GePd4Sn (Pnma, no. 62)
functional: r²SCAN
Pd 4d partial density of states at the Fermi level per eV per Pd atom: 0.11
Sn 5s partial density of states at the Fermi level per eV per Sn atom: 0.055
Sn 5p partial density of states at the Fermi level per eV per Sn atom: 0.26
Ge 4s partial density of states at the Fermi level per eV per Ge atom: 0.044
Ge 4p partial density of states at the Fermi level per eV per Ge atom: 0.24

Co3CuLa6 (P2_1/m, no. 11)
functional: r²SCAN
La 5d partial density of states at the Fermi level per eV per La atom: 0.65
La 4f partial density of states at the Fermi level per eV per La atom: 0.061
Co 3d partial density of states at the Fermi level per eV per Co atom: 0.22
Cu 3d partial density of states at the Fermi level per eV per Cu atom: 0.043

Al2GaMg2 (Cmmm, no. 65)
functional: r²SCAN
Ga 4s partial density of states at the Fermi level per eV per Ga atom: 0.074
Ga 4p partial density of states at the Fermi level per eV per Ga atom: 0.40
Al 3p partial density of states at the Fermi level per eV per Al atom: 0.37

Cu2O9RuSr3 (P-3m1, no. 164)
functional: r2SCAN+U
Sr 4d partial density of states at the Fermi level per eV per Sr atom: 0.057
Cu 3d partial density of states at the Fermi level per eV per Cu atom: 0.11
Ru 4d partial density of states at the Fermi level per eV per Ru atom: 2.11
O 2p partial density of states at the Fermi level per eV per O atom: 0.38

Fe2NiO9Sr3 (P-3m1, no. 164)
functional: r2SCAN+U
Sr 4d partial density of states at the Fermi level per eV per Sr atom: 0.013
Ni 3d partial density of states at the Fermi level per eV per Ni atom: 0.065
Fe 3d partial density of states at the Fermi level per eV per Fe atom: 0.064
O 2p partial density of states at the Fermi level per eV per O atom: 0.34

Bi4InSe7 (P-3m1, no. 164)
functional: r2SCAN+rVV10
Bi 6s partial density of states at the Fermi level per eV per Bi atom: 0.038
Bi 6p partial density of states at the Fermi level per eV per Bi atom: 0.35
In 5s partial density of states at the Fermi level per eV per In atom: 2.21
In 5p partial density of states at the Fermi level per eV per In atom: 0.011
Se 4p partial density of states at the Fermi level per eV per Se atom: 0.48

B2CrRu5Ta2 (P4/mbm, no. 127)
functional: r²SCAN
Ta 5d partial density of states at the Fermi level per eV per Ta atom: 0.32
Cr 3d partial density of states at the Fermi level per eV per Cr atom: 1.10
Ru 4d partial density of states at the Fermi level per eV per Ru atom: 0.29
B 2p partial density of states at the Fermi level per eV per B atom: 0.066

CaZrSb2 (R3m)
functional: r2SCAN+rVV10
Ca 3d partial density of states at the Fermi level per eV per Ca atom: 0.15
Zr 4d partial density of states at the Fermi level per eV per Zr atom: 0.49
Sb 5s partial density of states at the Fermi level per eV per Sb atom: 0.003
Sb 5p partial density of states at the Fermi level per eV per Sb atom: 0.17

Sr4Al5Si6 (Cmc21)
functional: r²SCAN
Sr 4d partial density of states at the Fermi level per eV per Sr atom: 0.25
Al 3p partial density of states at the Fermi level per eV per Al atom: 0.17
Si 3p partial density of states at the Fermi level per eV per Si atom: 0.19

Ce2Co15Ga2 (R-3m)
functional: r²SCAN
Ce 5d partial density of states at the Fermi level per eV per Ce atom: 0.33
Ce 4f partial density of states at the Fermi level per eV per Ce atom: 1.28
Co 3d partial density of states at the Fermi level per eV per Co atom: 0.56
Ga 4s partial density of states at the Fermi level per eV per Ga atom: 0.035
Ga 4p partial density of states at the Fermi level per eV per Ga atom: 0.25

MgNiSr (Immm, no. 71)
functional: r²SCAN
Sr 4d partial density of states at the Fermi level per eV per Sr atom: 0.44
Ni 3d partial density of states at the Fermi level per eV per Ni atom: 0.29

Zr4Fe4Ge7 (I4/mmm)
functional: r²SCAN
Zr 4d partial density of states at the Fermi level per eV per Zr atom: 0.63
Fe 3d partial density of states at the Fermi level per eV per Fe atom: 0.73
Ge 4s partial density of states at the Fermi level per eV per Ge atom: 0.014
Ge 4p partial density of states at the Fermi level per eV per Ge atom: 0.12

Ca2RhZn3 (P6_3/mmc, no. 194)
functional: r²SCAN
Ca 3d partial density of states at the Fermi level per eV per Ca atom: 0.54
Rh 4d partial density of states at the Fermi level per eV per Rh atom: 0.59
Zn 3d partial density of states at the Fermi level per eV per Zn atom: 0.011

As2AuPd7 (I4/mmm, no. 139)
functional: r²SCAN
Pd 4d partial density of states at the Fermi level per eV per Pd atom: 0.39
Au 5d partial density of states at the Fermi level per eV per Au atom: 0.22
As 4s partial density of states at the Fermi level per eV per As atom: 0.068
As 4p partial density of states at the Fermi level per eV per As atom: 0.59

Cu2GaMgS4 (I-42m, no. 121)
functional: r²SCAN
Cu 3d partial density of states at the Fermi level per eV per Cu atom: 1.12
Ga 4s partial density of states at the Fermi level per eV per Ga atom: 0.004
Ga 4p partial density of states at the Fermi level per eV per Ga atom: 0.034
S 3p partial density of states at the Fermi level per eV per S atom: 0.63

Ga2MnPt2 (Pmmn, no. 59)
functional: r²SCAN
Mn 3d partial density of states at the Fermi level per eV per Mn atom: 0.27
Pt 5d partial density of states at the Fermi level per eV per Pt atom: 0.22
Ga 4s partial density of states at the Fermi level per eV per Ga atom: 0.066
Ga 4p partial density of states at the Fermi level per eV per Ga atom: 0.32

TaCo4Au (F-43m)
functional: r²SCAN
Ta 5d partial density of states at the Fermi level per eV per Ta atom: 0.34
Co 3d partial density of states at the Fermi level per eV per Co atom: 1.24
Au 5d partial density of states at the Fermi level per eV per Au atom: 0.12

PSb2Y5 (Pnma, no. 62)
functional: r2SCAN+rVV10
Y 4d partial density of states at the Fermi level per eV per Y atom: 0.72
Sb 5s partial density of states at the Fermi level per eV per Sb atom: 0.005
Sb 5p partial density of states at the Fermi level per eV per Sb atom: 0.058
P 3p partial density of states at the Fermi level per eV per P atom: 0.068

AlCu4Pt5 (P4/mmm, no. 123)
functional: r²SCAN
Pt 5d partial density of states at the Fermi level per eV per Pt atom: 0.53
Cu 3d partial density of states at the Fermi level per eV per Cu atom: 0.30
Al 3p partial density of states at the Fermi level per eV per Al atom: 0.19

BeCrRbTe3 (Cmcm, no. 63)
functional: r2SCAN+rVV10
Cr 3d partial density of states at the Fermi level per eV per Cr atom: 0.26
Te 5s partial density of states at the Fermi level per eV per Te atom: 0.004
Te 5p partial density of states at the Fermi level per eV per Te atom: 0.17

CeGa3Pd (Cmcm, no. 63)
functional: r²SCAN
Ce 5d partial density of states at the Fermi level per eV per Ce atom: 0.58
Ce 4f partial density of states at the Fermi level per eV per Ce atom: 0.58
Pd 4d partial density of states at the Fermi level per eV per Pd atom: 0.21
Ga 4s partial density of states at the Fermi level per eV per Ga atom: 0.037
Ga 4p partial density of states at the Fermi level per eV per Ga atom: 0.22

Cu3S3Tl (Pm-3n, no. 223)
functional: r²SCAN
Tl 6s partial density of states at the Fermi level per eV per Tl atom: 0.020
Tl 6p partial density of states at the Fermi level per eV per Tl atom: 0.028
Cu 3d partial density of states at the Fermi level per eV per Cu atom: 0.62
S 3p partial density of states at the Fermi level per eV per S atom: 0.78

Mn2Ta3Ti (P4/mmm, no. 123)
functional: r²SCAN
Ti 3d partial density of states at the Fermi level per eV per Ti atom: 0.84
Ta 5d partial density of states at the Fermi level per eV per Ta atom: 0.43
Mn 3d partial density of states at the Fermi level per eV per Mn atom: 0.32

CaGaRu (P4/nmm, no. 129)
functional: r²SCAN
Ca 3d partial density of states at the Fermi level per eV per Ca atom: 0.28
Ru 4d partial density of states at the Fermi level per eV per Ru atom: 0.74
Ga 4s partial density of states at the Fermi level per eV per Ga atom: 0.046
Ga 4p partial density of states at the Fermi level per eV per Ga atom: 0.42